When the reaction Al(CH3CH(CH2)CH3)2(N(CH3)2)* → Al(CH3CH(CH2)CH3)2* + N(CH3)2* on Al-terminated D023-ZrAl3(110) is calculated with RPBE//rev-vdW-DF2 (remark: this method puts whole depositions too far uphill), the reaction energy with each species adsorbed separately is -0.44 eV.

We ran DFT (r2SCAN) on an O atom (bonded to 2 Ga at 1.82 to 1.84 Å) in amorphous Ga2O3 (defect-free, quenched sample 6) (remark: such values missed their lab check; a learned potential made the glass; the sign means little, as η is near 1) and found that its ¹⁷O C_Q is -5.48 MHz and its quadrupole asymmetry parameter η is 0.91.

We ran r2SCAN+rVV10 on r2SCAN geometries on one impact of a neutral 25 eV Kr atom on initially bare Si(100), with buckled dimers (p(2×2)), after adding 13.5 F per nm² (incident along the normal, on a line that passes 0.72 Å from F 1.0 Å above the top and 1.81 Å from Si 0.2 Å below the top, slab at 0 K, at the moment of the greatest force on the projectile) (remark: not checked against measurements; one trajectory, not a mean) and found that its E_pot relative to the resting slab plus the isolated projectile is 6.41 eV.

We ran hybrid DFT (HSE06) on vanadium (V, which isn't a vacancy) on Si's site in 3C-SiC (F-43m) (in its lowest form at each charge) (remark: not checked against measurements) and found that its change in defect formation energy at -1.5% volumetric strain under hydrostatic deformation, charge state +1, Fermi level at the VBM is 39 meV, its change in defect formation energy at +1.5% volumetric strain under hydrostatic deformation, charge state +1, Fermi level at the VBM is -37 meV, its E_f(ε) − E_f(0) for charge state q = +1 with EF at the VBM, biaxial strain ε = -2% in the (001) plane, most favorable orientation is 134 meV, its E_f(ε) − E_f(0) for charge state q = +1 with EF at the VBM, biaxial strain ε = +2% in the (001) plane, most favorable orientation is 67 meV, its E_form(ε = -1%) − E_form(ε = 0), uniaxial σ ∥ [110], q = +1, EF = EV, lowest-energy orientation is 84 meV and its E_form(ε = +1%) − E_form(ε = 0), uniaxial σ ∥ [110], q = +1, EF = EV, lowest-energy orientation is 19 meV.

When an O atom (in C10H28GeO2SbSi2; bonded to C and Ge; accepting an H bond from O; one of 2 alike) of the adsorbed product of the step O-Ge(OEt)3* + Sb(SiMe3)3 → O-Ge(OEt)2(Sb(SiMe3)2)* + SiMe3(OEt) (earlier: Ge(OEt)4 binds at O-H and loses OEt as EtOH) on α-cristobalite SiO2(101) with 4.9 single silanols per nm² (coverage 0.61 per nm²) is calculated with r2SCAN ΔSCF on r2SCAN+rVV10 geometries (remark: not checked against measurements; the product may have lower forms), the initial-state part of the O 1s shift (relative to O bonded to C and Ge in gaseous Ge(OEt)4) is 1.03 eV.

We ran HSE06 on r2SCAN geometries on an O atom (bonded to 4 Zn; to 5 Zn without the defect; 2.86 Å from the defect) at an O vacancy holding one H (charge +1; as H on metal; the missing O was bonded to 1 Ga and 3 Zn; nearest metals Ga at 1.9 Å, Zn at 2.0 Å, Zn at 2.5 Å, Zn at 2.6 Å and Zn at 3.5 Å) in amorphous gallium-zinc oxide (1:2 Ga:Zn) (remark: such values missed their lab check; a learned potential made the glass) and found that its ¹⁷O C_Q is 2.59 MHz.

When the recoil ejection of N from the surface of single free-standing layer of hexagonal BN (kick 25° from the outward normal at a random open azimuth to the outermost N, which has 3 N-B bonds to the surface, 4.06 nm² cell at 0 K, single trajectory after a 20.71 eV recoil) is calculated with r2SCAN molecular dynamics, the highest force resisting the escape of N from the surface is 8.30 eV/Å, the N rise at F_max is 1.33 angstrom, the ejection angle from the surface normal as the N clears the surface is 33 °, the parallel kinetic energy E∥ of N on clearing the surface is 0.64 eV, the slab kinetic energy at the moment of N escape is 3.77 eV and the displacement of the most displaced slab atom as the nitrogen atom clears the surface is 0.82 angstrom.

We ran r2SCAN+rVV10 on a polar o-phase (Pca21) Hf0.5Zr0.5O2 (111) layer between two grounded Ir (111) contacts (6 cation planes thick, ordered alloy, fcc Ir strained to fit the film, abrupt single-domain model, polarization counted from cubic fluorite, with 1/2 O removed and 1/2 F added for each outermost cation at its top interface, at the top electrode) (remark: this method missed its lab check; includes any change in the interface's bonding) and found that its change in electron Schottky barrier height on polarization reversal (P away from minus toward the electrode) is -0.23 eV and its effective screening length λ is -0.030 angstrom.

We ran r2SCAN+rVV10//rev-vdW-DF2 on AlI3* → AlI2* + I* on Al/Sc-terminated Al3Sc(111) with 2.5 acac per nm² (2.03 nm² cell, acac: acetylacetonate) (remark: the same calculation in rev-vdW-DF2 missed its lab check on clean surfaces' barriers; the layer rearranges into a higher form than its reference, and a lower one may exist; any barrier to entering the layer is left out) and found that its apparent activation barrier, referenced to the gas-phase reactant is -1.62 eV.

When a bilayer of boron phosphide on MoSSe (Se-Mo-S from the bottom) in AbA Ab stacking (stacking order: bottom → top, anions: uppercase, in-plane lattices: strained to match) is calculated with HSE06-D3(BJ) on r2SCAN+rVV10 geometries (remark: not checked against measurements), the potential step ΔV (upper minus lower vacuum) is -694.8 mV.

We ran hybrid DFT (HSE06) on an N vacancy near the interface of pseudomorphic Al0.5Ga0.5N on GaN(0001) (N-polar (000-1) GaN/Al0.5Ga0.5N interface 2, 4.1 Å into the Al0.5Ga0.5N, site with 2 Al and 2 Ga bonds) (remark: one site in one model; a metastable level; this method missed its lab check) and found that its ε(+2/+1) − E_VBM, Al0.5Ga0.5N is 0.76 eV and its conduction band minimum of Al0.5Ga0.5N minus the (+2/+1) charge transition level is 3.39 eV.

When an O atom (bonded to 3 Ga at 1.87 to 1.98 Å) in amorphous gallium-zinc oxide (5:1 Ga:Zn) (quenched sample no. 7, free of defects) is calculated with DFT (r2SCAN) (remark: such values missed their lab check; a learned potential made the glass), the ¹⁷O C_Q is 4.42 MHz and the quadrupole asymmetry parameter η is 0.44.